Simulation summary

Calculations on InAlP$_{2}$ (113) [No. 115] with DFT (r2SCAN) yield a surface energy of 1.02 J/m2.
With r²SCAN+rVV10, we obtain for Mg$_{2}$HgCdSe$_{4}$ [No. 121] an electrons' least distance to the next band, among the states near their edge of 2.14 eV, an electron mass in the lightest direction of 0.15 mₑ, an electron mass in the heaviest direction of 0.18 mₑ, a distance from the electrons' edge to the other spin's of 0.00 eV, an electrons' distance to the next band at their edge of 2.21 eV and a holes' least distance to the next band, among the states near their edge of 0.00 eV.
With DFT (r2SCAN), we obtain for LaIr$_{2}$Zn$_{2}$ [No. 139] a volume of 19.0 Å³/atom.
Calculations on ThTiO$_{4}$ [No. 88] with r²SCAN+rVV10 yield a density of 7.33 g/cm³, an energy above competing phases of 21 meV/atom and a cohesive energy of 7.57 eV/atom.
With DFT (r2SCAN), we obtain for a neutral platinum vacancy defect (Vac$_{Pt}$) in Na$_{2}$Pt$_{3}$Sb [No. 166] (Pt-rich) a formation energy of 1.22 eV.
With DFT (r2SCAN), we obtain for the (110) surface of LaPt2Ge2 [P21/c] a work function of 3.11 eV.
With DFT-PBEsol, we obtain for Mn$_{6}$Si$_{2}$B [No. 189] a volume of 10.3 Å³/atom.
Calculations on Y$_{3}$Zn$_{11}$ [No. 71] with DFT (r2SCAN) yield a formation energy of -0.39 eV/atom.
With hybrid DFT (HSE06), we obtain for Cu$_{2}$MgSiSe$_{2}$S$_{2}$ [No. 5] a calculated least direct gap of 2.48 eV, a density of 4.07 g/cm³ and an energy above competing phases of 8 meV/atom.
Calculations on CuGa2AsTe2 [Cm] with r²SCAN+rVV10 yield a magnetic moment of 0.00 μB/atom.
With HSE06+D3, we obtain for Pb$_{9}$TiO$_{11}$ [No. 75] a volume of 17.6 Å³/atom.
Calculations on CaPdF4 [I4/mcm] with DFT (r2SCAN) yield a volume of 13.4 Å³/atom.